Relaxed structures from a DFT study of Be on Ga's site next to Se on As's site in GaAs (F-43m)

They can include metastable forms, forms that only their symmetry keeps from distorting, and reference structures, such as a clean host or a free molecule. Many lattices were held, and may come from another functional. Learned potentials proposed many of the starting structures, and made any amorphous part.

A supercell with the defect (107 As, 1 Be, 107 Ga and 1 Se atoms), relaxed in r2SCAN:
216
Lattice="0 0 -17.0037 17.0042 0 0 0 -17.0043 0" pbc="T T T"
Ga 2.807 -14.222 -16.97
Ga 8.497 -14.172 -17
Ga 14.143 -14.143 -16.959
Ga 5.66 -11.346 -17.001
Ga 11.339 -11.339 -16.997
Ga 8.501 -8.501 -17.001
Ga 14.172 -8.497 -17
Ga 0.003 -5.662 -17
Ga 11.345 -5.66 -17.001
Ga 14.222 -2.807 -16.97
Be 0.028 -0.029 -16.975
Ga 5.662 -0.003 -17
As 1.324 -15.675 -15.68
As 15.674 -1.325 -15.679
As 7.083 -15.588 -15.586
As 12.761 -15.605 -15.581
As 4.239 -12.766 -15.59
As 9.92 -12.756 -15.587
As 15.605 -12.761 -15.581
As 1.418 -9.921 -15.586
As 7.082 -9.922 -15.588
As 12.756 -9.92 -15.587
As 4.249 -7.083 -15.587
As 9.922 -7.082 -15.588
As 15.588 -7.083 -15.586
As 1.416 -4.241 -15.588
As 7.083 -4.249 -15.587
As 12.766 -4.239 -15.59
As 4.241 -1.416 -15.588
As 9.921 -1.418 -15.586
Ga 2.792 -16.986 -14.211
Ga 0.033 -14.222 -14.197
Ga 5.661 -14.173 -14.168
Ga 11.341 -14.17 -14.171
Ga 2.835 -11.344 -14.169
Ga 8.501 -11.337 -14.169
Ga 14.17 -11.341 -14.171
Ga 0 -8.501 -14.171
Ga 5.667 -8.502 -14.171
Ga 11.337 -8.501 -14.169
Ga 2.83 -5.661 -14.174
Ga 8.502 -5.667 -14.171
Ga 14.173 -5.662 -14.168
Ga 5.661 -2.83 -14.174
Ga 11.344 -2.835 -14.169
Ga 16.985 -2.793 -14.211
Ga 8.501 0 -14.171
Ga 14.222 -0.034 -14.197
As 4.233 -15.594 -12.771
As 9.922 -15.589 -12.755
As 15.59 -15.59 -12.757
As 1.414 -12.766 -12.765
As 7.084 -12.755 -12.754
As 12.755 -12.755 -12.753
As 4.25 -9.92 -12.754
As 9.919 -9.919 -12.753
As 15.589 -9.922 -12.755
As 1.417 -7.083 -12.755
As 7.085 -7.085 -12.754
As 12.755 -7.084 -12.754
As 4.25 -4.25 -12.754
As 9.92 -4.25 -12.754
As 15.593 -4.234 -12.77
As 1.416 -1.416 -12.763
As 7.083 -1.417 -12.755
As 12.766 -1.414 -12.764
Ga 2.836 -14.173 -11.342
Ga 8.502 -14.172 -11.337
Ga 14.176 -14.176 -11.34
Ga 0.003 -11.346 -11.344
Ga 5.668 -11.337 -11.336
Ga 11.337 -11.337 -11.336
Ga 2.833 -8.502 -11.337
Ga 8.502 -8.502 -11.336
Ga 14.172 -8.502 -11.337
Ga -0.001 -5.657 -11.346
Ga 5.666 -5.666 -11.338
Ga 11.337 -5.668 -11.336
Ga 2.83 -2.83 -11.343
Ga 8.502 -2.833 -11.337
Ga 14.173 -2.836 -11.342
Ga 0.003 -0.003 -11.342
Ga 5.657 0.001 -11.347
Ga 11.345 -0.003 -11.344
As 1.418 -15.589 -9.921
As 7.081 -15.589 -9.922
As 12.755 -15.588 -9.921
As 4.25 -12.755 -9.92
As 9.919 -12.754 -9.919
As 15.588 -12.755 -9.921
As 1.416 -9.922 -9.922
As 7.085 -9.919 -9.919
As 12.754 -9.92 -9.919
As 4.25 -7.085 -9.919
As 9.919 -7.085 -9.919
As 15.589 -7.082 -9.922
As 7.085 -4.25 -9.919
As 12.755 -4.25 -9.92
As 1.417 -4.249 -9.921
As 4.249 -1.417 -9.921
As 9.922 -1.416 -9.922
As 15.588 -1.418 -9.921
Ga 0.003 -14.172 -8.507
Ga 5.667 -14.172 -8.502
Ga 11.337 -14.174 -8.504
Ga 2.835 -11.337 -8.503
Ga 8.502 -11.337 -8.502
Ga 14.173 -11.337 -8.504
Ga 0.002 -8.501 -8.503
Ga 5.668 -8.502 -8.502
Ga 11.337 -8.502 -8.502
Ga 2.833 -5.667 -8.502
Ga 8.502 -5.668 -8.502
Ga 14.172 -5.667 -8.502
Ga 0 -2.833 -8.503
Ga 5.667 -2.833 -8.502
Ga 11.337 -2.835 -8.503
Ga 2.833 0 -8.503
Ga 8.501 -0.002 -8.503
Ga 14.172 -0.004 -8.507
As 4.248 -15.589 -7.082
As 9.922 -15.588 -7.082
As 15.588 -15.588 -7.089
As 1.417 -12.756 -7.084
As 7.085 -12.754 -7.085
As 12.753 -12.753 -7.085
As 4.251 -9.919 -7.085
As 9.919 -9.919 -7.085
As 15.588 -9.922 -7.082
As 1.416 -7.082 -7.082
As 7.085 -7.085 -7.085
As 12.754 -7.085 -7.085
As 9.919 -4.251 -7.085
As 4.25 -4.25 -7.084
As 15.589 -4.249 -7.082
As 1.418 -1.418 -7.083
As 7.082 -1.416 -7.082
As 12.756 -1.417 -7.084
Ga 2.833 -14.17 -5.663
Ga 8.5 -14.174 -5.667
Ga 14.173 -14.174 -5.677
Ga 0.007 -11.339 -5.665
Ga 5.667 -11.337 -5.667
Ga 11.336 -11.337 -5.668
Ga 2.835 -8.501 -5.667
Ga 8.502 -8.502 -5.667
Ga 14.173 -8.5 -5.667
Ga 0.003 -5.66 -5.659
Ga 5.668 -5.668 -5.667
Ga 11.337 -5.668 -5.667
Ga 2.835 -2.835 -5.66
Ga 8.501 -2.835 -5.667
Ga 14.17 -2.833 -5.663
Ga -0.002 0.001 -5.672
Ga 5.66 -0.003 -5.658
Ga 11.339 -0.007 -5.665
As 9.919 -12.753 -4.251
As 12.753 -9.919 -4.251
As 1.423 -15.605 -4.243
As 7.083 -15.588 -4.249
As 12.76 -15.58 -4.244
As 4.251 -12.755 -4.249
As 15.579 -12.761 -4.244
As 1.417 -9.92 -4.248
As 7.085 -9.92 -4.25
As 4.25 -7.084 -4.249
As 9.919 -7.085 -4.25
As 15.588 -7.083 -4.249
As 7.084 -4.25 -4.249
As 12.755 -4.251 -4.249
As 1.414 -4.239 -4.238
As 4.239 -1.414 -4.238
As 9.92 -1.417 -4.248
As 15.605 -1.423 -4.243
Ga 0.045 -14.143 -2.861
Ga 14.143 -0.045 -2.861
Ga 5.664 -14.176 -2.828
Ga 11.327 -14.173 -2.831
Ga 2.833 -11.341 -2.834
Ga 8.5 -11.337 -2.831
Ga 14.173 -11.327 -2.831
Ga 0.003 -8.497 -2.832
Ga 5.667 -8.502 -2.832
Ga 11.337 -8.5 -2.831
Ga 2.836 -5.662 -2.831
Ga 8.502 -5.667 -2.832
Ga 14.176 -5.664 -2.828
Ga 0.033 -2.807 -2.782
Ga 5.662 -2.836 -2.831
Ga 11.341 -2.833 -2.834
Ga 2.807 -0.034 -2.782
Ga 8.497 -0.004 -2.832
Se 15.652 -15.652 -1.352
As 4.247 -15.59 -1.414
As 9.915 -15.588 -1.416
As 1.423 -12.761 -1.399
As 7.083 -12.755 -1.416
As 12.76 -12.761 -1.425
As 4.248 -9.922 -1.416
As 9.922 -9.922 -1.416
As 15.588 -9.915 -1.416
As 1.418 -7.083 -1.416
As 7.082 -7.082 -1.415
As 12.755 -7.083 -1.416
As 4.234 -4.234 -1.41
As 9.922 -4.249 -1.416
As 15.59 -4.247 -1.414
As 7.083 -1.418 -1.416
As 12.761 -1.423 -1.399
As 1.324 -1.324 -1.329
Ga -0.002 -11.332 -0.001
Ga 2.833 -8.501 0
Ga 5.657 -5.657 -0.001
Ga 2.792 -2.793 -0.019
Ga 8.501 -2.833 0
Ga 11.332 0.001 -0.001
